amorphous mixed oxide of indium, gallium and zinc in the atomic proportions 1:3:6, O atom (bonded to 1 Ga and 2 Zn; to 1 Ga and 3 Zn without the defect; 2.93 Å from the defect) at an O vacancy holding two H (charge 0; as two H on metals; the missing O was bonded to 1 Ga and 3 Zn; nearest metals Zn at 2.0 Å, Zn at 2.1 Å, Ga at 2.6 Å, Zn at 2.8 Å and Zn at 3.3 Å) | HSE06 on r2SCAN geometries (remark: such values missed their lab check; a learned potential made the glass) | ¹⁷O quadrupolar coupling constant C_Q: 3.81 MHz
amorphous In-Ga-Zn oxide (In:Ga:Zn = 1:1:2), Zn atom (bonded to 4 O; 3.23 Å from the defect) at an O vacancy holding one H (charge +1; as H on metal; the missing O was bonded to 1 In, 1 Ga and 1 Zn; nearest metals Ga at 1.6 Å, In at 2.1 Å, Zn at 2.4 Å, Zn at 3.2 Å and Zn at 3.3 Å) | LAK on r2SCAN geometries (remark: such values missed their lab check; a learned potential made the glass; the sign means little, as η is near 1) | zinc-67 quadrupolar coupling C_Q: 33.5 MHz
hydroxylated monoclinic ZrO2(-111), with 4.5 bridging OH per nm², reaction O-H* + HfCl4 → O-HfCl3* + HCl at a full inhibitor layer of acetylacetone (enol) (bound by Hacac + OH* → C5H7O2* + H2O; 3.0 per nm²), less one molecule per cell,, 1.33 nm² cell, gas at 10 Pa | transition-state theory on HSE06-D3(BJ)//r2SCAN+rVV10 (remark: not checked against measurements; a lower path may exist; from a constrained structure, not a true saddle; the reference layer relaxed to a lower form; the top may be a constrained point on the way into the layer; with estimated vibrations) | Arrhenius activation energy of the reaction from the adsorbed state at 250 °C: 1.04 eV | lg(k/s⁻¹) for the reaction starting from the adsorbed state, 250 °C: 3.5 | log10 of the reaction probability at 250 °C: 0.0
adsorbed CH<sub>3</sub>C(O)<sub>2</sub>CHC(CH)O on Ru(10-11) | rev-vdW-DF2 | shortest interfacial C–Ru bond, adsorbate C to surface Ru: 2.05 angstrom | shortest interfacial O–Ru bond, adsorbate O to surface Ru: 2.04 angstrom | maximum C–C bond distance in the adsorbate: 1.53 angstrom | maximum C–O bond distance in the adsorbate: 1.45 angstrom
monoclinic HfO<sub>2</sub> (space group P2<sub>1</sub>/c), S incorporated on the O sublattice, charge +1, spin 1/2, on the O site with 3 Hf at a mean 2.08 Å, about C1 symmetry, nucleus: Hf with 6 O at 2.05 to 2.25 Å and 1 S at 2.43 Å, 2.43 Å from the atom with the most spin | HSE06 hybrid DFT (remark: this charge is never the stable one; the isotropic part lacks core polarization) | Hf-177 isotropic HFCC: 7.80 MHz | b(¹⁷⁷Hf) in A∥ = a + 2b: 3.09 MHz
Si(110) surface with Cl termination, neutral Ga atom on Si's site, 1.25 nm² surface cell | r2SCAN+rVV10 (remark: this method missed its lab check; includes the strain of a crowded layer) | segregation energy from the sixth atomic layer to the top atomic layer, negative if favourable: 0.10 eV | energy change on moving the atom from the sixth layer to the second layer: 0.02 eV | ΔE<sub>seg</sub>(L6→L3), negative for favourable segregation: -0.04 eV | energy change on moving the atom from the sixth to the fourth layer: -0.05 eV | segregation energy from the sixth atomic layer to the top atomic layer, with that site's Cl gone to the gas as ½ Cl2 (negative if favourable): 1.12 eV
C<sub>2</sub>H<sub>5</sub>* dissociation into CH<sub>3</sub>* and CH<sub>2</sub>* on Rh(111) | harmonic transition-state theory on r2SCAN+rVV10//rev-vdW-DF2 (remark: the same calculation in rev-vdW-DF2 missed its lab check on barriers; the slab's lower magnetic state isn't used) | log10(k<sub>f</sub>/s⁻¹) at 200 °C: 3.5 | log10(k<sub>f</sub>/s⁻¹) at 300 °C: 5.2 | log10(k<sub>f</sub>/s⁻¹) at 400 °C: 6.3 | log10 of the reverse reaction rate per site in s⁻¹ at unit coverages and 300 °C: 3.2
anatase TiO2 (space group I41/amd), Fe on Ti's site, charge 0, spin 2, about D2d symmetry, nucleus: Ti with 6 O at 1.88 to 2.01 Å, 3.04 Å from the atom with the most spin, mean of 4 alike | r2SCAN on HSE06 geometries | integrated spin magnetization in the atom's Voronoi volume: 0.008 electrons
gaseous tris(ethylcyclopentadienyl)yttrium (Y(EtCp)3), C atom (bonded to 3 C and Y; one of 3 alike), free gas-phase molecule | r2SCAN on r2SCAN+rVV10 geometries | ground-state QTAIM charge of C: -0.17 e | atoms-in-molecules (AIM) charge on C with the core vacancy present and its charge counted: -1.28 e
gas-phase reaction Ru(C2H5)Cp(CO) + Si(OH)2(OSiH3)2 → RuH(OSi(OH)(OSiH3)2)(C2H5)Cp(CO), second reactant: a molecular model of a geminal silanol; surface modeled: silica | ωB97X-D3(BJ) (remark: a species has a lower, rearranged form) | distance in the product between the formerly bonded H and O atoms: 2.30 angstrom | residual H···O Mayer bond order in the product after cleavage of that bond: 0.00 | r(Ru–H) for the bond formed in the product: 1.58 angstrom | product Mayer bond order for the newly created Ru–H bond: 0.76 | r(Ru–O) for the bond formed in the product: 2.05 angstrom | product Mayer bond order for the newly created Ru–O bond: 0.55
InGaZnO<sub>4</sub> with an amorphous structure, O atom (bonded to 2 In and 1 Zn at 1.91 to 2.10 Å), sample 1, generated by quenching, no defect introduced | HSE06 on r2SCAN geometries (remark: such values missed their lab check; a learned potential made the glass) | ¹⁷O quadrupolar coupling constant C_Q: 5.80 MHz
Zn<sub>2</sub>Sc (space group P6<sub>3</sub>/mmc) | RPBE//rev-vdW-DF2 (remark: not checked against measurements) | E<sub>f</sub>: -0.33 eV atom⁻¹
NiSi (space group Pnma), freestanding nanowire (growth direction [010], diameter 1.28 nm), 36 atoms/cell, cell formula Ni<sub>18</sub>Si<sub>18</sub>, 300 K, I ∥ wire axis | r2SCAN meta-GGA (remark: not checked against measurements) | ballistic conductance: 7.81 G₀ | Sharvin conductance per unit area: 0.472 ×10¹⁵ S/m² | conductance per unit cross section relative to bulk in the ballistic limit: 0.833 | conductivity ratio σ/σ<sub>bulk</sub> assuming equal, constant relaxation times: 0.523
O interstitial in amorphous In-Zn-O (In:Zn = 1:3), at a site where it rests at charge 0 as a peroxide ion, with O bonded to Zn at 1.99 Å, In at 2.20 Å, In at 2.52 Å, and O bonded to Zn at 1.95 Å, In at 2.14 Å, Fermi level at the conduction band minimum, against ½O2 | HISS (remark: a learned potential made the glass; not checked against measurements, and a related check on crystals missed; a single hole may be bound too weakly; one site in one model) | energy required to form the defect in charge state -1: 0.18 eV
short-circuited LaNiO<sub>3</sub>(001)/Hf<sub>0.5</sub>Zr<sub>0.5</sub>O<sub>2</sub>(001)/LaNiO<sub>3</sub>(001) capacitor with a polar Pca2_1 film and LaO-terminated electrodes, 8 cation planes thick, ordered alloy, cubic perovskite LaNiO3 strained to fit the film, abrupt single-domain model, polarization counted from cubic fluorite | spin-polarized r2SCAN+rVV10 on geometries relaxed without spin (remark: the same calculation in r2SCAN+rVV10 missed its lab check; the electrode is strained by up to 6.2%; an electrode reconstructed; includes any change in the interface's bonding) | ferroelectric modulation of the electron barrier height (polarisation away from minus towards the electrode): 0.31 eV
adatom of nitrogen on the (110)-oriented molybdenum surface, 1.8 N/nm², most stable site | rev-vdW-DF2 (remark: this method missed its lab check on pure metals) | adsorption energy for NH<sub>3</sub>(g) + * → N* + 3/2 H<sub>2</sub>(g) (negative if exothermic): -1.00 eV